DFT results

O$_3$PbTi (space group P2$_1$/m), (001) surface, top layer O, then O and Pb by DFT (r2SCAN) → depth of empty surface states below the conduction band minimum 0.67 eV, isotropic surface stress f (tensile positive) 1.6 N/m
GaOSbSr (space group P6$_3$mc), (10$\bar{1}$0) surface, top layer a half layer of Ga$_2$O$_2$, then SrSb by DFT (r2SCAN) → depth of empty surface states below the conduction band minimum 0.41 eV, isotropic surface stress f (tensile positive) -0.1 N/m
AgCl$_3$Rb$_2$ (space group Pnma), (100) surface, top layer Rb, then Cl (out of AgCl), Rb, Cl, Ag (out of AgCl) and Cl by r2SCAN+rVV10 → depth of empty surface states below the conduction band minimum 0.22 eV, isotropic surface stress f (tensile positive) -0.1 N/m
InAl4Sb5 (space group Imm2), (010) surface, ending in AlSb over AlSb and InSb by r2SCAN+rVV10 → depth of empty surface states below the conduction band minimum 0.40 eV, isotropic surface stress f (tensile positive) 0.2 N/m